Q: What does MACE-MPA-0+D3(BJ) (machine-learned potential) give for LaGa₃Al₄O₁₂ (Cm)?
A: The E_f is -2.7 eV/atom.

Task: estimate the HSEsol result for the (110) surface of Ru4FeGa5 (P4/mmm) (6.3 Å film).
Answer: calculated energy gap 0.0 eV

Task: estimate the r2SCAN meta-GGA result for Ag₂CuInS₄(1 0 0) surface (I-4) (5.6 Å thick film).
Answer: mean NN distance 2.256 Å, distance between the top and bottom atomic planes of the slab 5.481 Å and closest atom–atom distance 2.075 Å

Q: What does HISS give for ordered Sn₀.₅Ge₀.₅Se₀.₅Te₀.₅(0 1 0) surface (Cc) (8.4 Å thick film) (remark: doubtful: it includes the strain energy of another functional's geometry)?
A: The surface energy σ is 0.2 J/m^2.

Q: What does r2SCAN meta-GGA give for tristrontium dibismuthide(10-11) surface (R-3c) (10.4 Å thick film)?
A: The electron affinity (EA) is 2.6 eV.

Q: What does DFT-LDA give for In on the Sn site (In_{Sn}) (next to 2 S and 4 Se) in ZrSn₃S₄Se₄ (Cm) (1-in-6 replacement) (remark: doubtful: it includes the strain energy of another functional's geometry)?
A: The substitution energy is 0.3 eV.

Task: estimate the DFT (PBEsol) result for Mn substituting for Sc (next to 4 Ni, 1 Pd and 3 Zn) in Sc4PdNi2Zn (R-3m) (1 in 16).
Answer: substitution energy 1.4 eV

Q: What does mBEEF give for Zr₅Zn (P4/mmm)?
A: The density of states N(E) averaged over approximately EF ± 0.4 eV is 1.165 states/eV per atom.

Q: What does r²SCAN+rVV10 give for NiAuSn₆(10-10) surface (R-3) (3.7 Å thick film) (remark: doubtful)?
A: The density of states N(E) averaged over approximately EF ± 0.2 eV is 0.368 states/eV per atom.

Q: What does HSE06 hybrid DFT give for Br substituting for Se (8-fold site) in Pd3Se2 (Cmcm) (1 in 12) (remark: doubtful: it includes the strain energy of another functional's geometry)?
A: The substitution energy is 0.5 eV.

Task: estimate the HSE06 hybrid DFT result for HfNb2Mo8 (C2/m).
Answer: density of states N(E) averaged over approximately EF ± 0.4 eV 0.478 states/eV per atom

Task: estimate the r²SCAN+rVV10 result for Hg substituting for Cd in Cd2SnBr6 (C2/m) (1 in 8).
Answer: calculated largest energy gap near the Fermi level 1.872 eV and calculated E_gap (HOMO-LUMO) 1.872 eV

Task: estimate the DFT-LDA result for Mg3CuAl3Ge2 (P-62m).
Answer: density of states N(E) averaged over approximately EF ± 0.2 eV 0.314 states/eV per atom

Task: estimate the r2SCAN meta-GGA result for NiAlNO(1 0 1) surface (P4/nmm) (12.5 Å thick film).
Answer: density of states N(E) averaged over approximately EF ± 0.2 eV 0.244 states/eV per atom

Task: estimate the r²SCAN+SOC result for SrIr₄Ga₂Ge₄(0 0 1) surface (I-42m) (13.4 Å thick film).
Answer: density of states N(E) averaged over approximately EF ± 0.2 eV 0.359 states/eV per atom

Q: What does HISS give for a slab model of the (10-10) surface of Zr₆AlAs₂ (≈13-Å-thick layer with the outermost Zr substituted by Ti, indices in the ordered crystal's lattice basis)?
A: The workfunction is 3.5 eV.

Q: What does r²SCAN+D3(BJ) give for Mg₈Au₃Sn₂(1 1 0) surface (Cmmm) (7.6 Å thick film)?
A: The density of states N(E) averaged over approximately EF ± 0.2 eV is 0.463 states/eV per atom.

Task: estimate the optB88-vdW result for In on the Al site (In_{Al}) in Hf₃Rh₂Al₃ (P-62m) (1-in-9 replacement).
Answer: density of states N(E) averaged over approximately EF ± 0.4 eV 0.506 states/eV per atom

Q: What does vdW-DF give for Au substituting for Ag in NbMo5PtAg (Pmm2) (1 in 4) (remark: doubtful: it includes the strain energy of another functional's geometry)?
A: The substitution energy is -0.8 eV.

Task: estimate the SevenNet-0 (machine-learned potential) result for Mg₆Se₄TeS (Cm).
Answer: E_f -1.2 eV/atom

Q: What does HISS give for ScRhNi4 (F-43m)?
A: The density of states N(E) averaged over approximately EF ± 0.4 eV is 0.559 states/eV per atom, the spin polarization near EF is -60.32 % and the maximum local spin moment is 1.005 μ_B.

Q: What does DFT (PBEsol) give for Fe on the Ru site (Fe_{Ru}) in RuSn₂ (I4/mcm) (25% Fe doping)?
A: The density of states N(E) averaged over approximately EF ± 0.4 eV is 0.679 states/eV per atom, the spin polarization near EF is -20.45 %, the net magnetic moment of the simulation cell (spin only) is 2.23 μ_B and the maximum local spin moment is 2.080 μ_B.

Q: What does DFT-LDA give for a 2D form of Al₂Se₅ (C2/m) (2 layers thick)?
A: The ionization potential is 5.5 eV.

Q: What does HSE12s+SOC give for a slab model of the (10-10) surface of Y₃PtIn₃Sn₂ (ca. 13 Å thick, in the ordered crystal's own setting)?
A: The workfunction is 3.6 eV.

Task: estimate the r2SCAN meta-GGA result for CaInN (P4/nmm).
Answer: a-axis length 3.657 Å, c lattice constant 8.222 Å, volumetric mass density 5.102 g/cm3, mean NN distance 2.171 Å and mean nearest-neighbour (NN) distance of calcium for a coordination number of 5 2.548 Å

Task: estimate the DFT (PBEsol) result for TlCuTiTe₃(0 1 0) surface (P2₁/m) (5.8 Å thick film).
Answer: workfunction 4.7 eV

Task: estimate the HSE06 hybrid DFT result for Pd₇Cu₄Ga(10-10) surface (P-3m1) (11.0 Å thick film) (remark: doubtful: it includes the strain energy of another functional's geometry).
Answer: surface energy σ 1.4 J/m^2

Q: What does DFT (PBEsol) give for the neutral Te vacancy (V_{Te}) (site 5 of 7) in ordered W₀.₅Mo₀.₅S₀.₂₅Te₁.₇₅ (P3m1) (36-site supercell)?
A: The net magnetic moment of the simulation cell (spin only) is 0.000 μ_B and the maximum local spin moment is 0.000 μ_B.

Q: What does DFT (PBEsol) give for Co₅Ni(10-10) surface (P-62m) (7.4 Å thick film)?
A: The density of states N(E) averaged over approximately EF ± 0.2 eV is 1.150 states/eV per atom and the maximum local spin moment is 1.916 μ_B.

Q: What does optB88-vdW give for the (101) surface of BaPbCl4 (P4/mmm) (8.2 Å film)?
A: The ionization potential is 6.8 eV.

Task: estimate the DFT (PBEsol) result for Cs2AlGaC4O12 (P-1) (remark: doubtful: it relaxed to a cell whose proportions differ from the given one's by over 8%).
Answer: average volume per atom 13 Å^3/atom

Q: What does DFT (PBEsol) give for InGaSe3 (Cc)?
A: The θD^el is 194.2 K.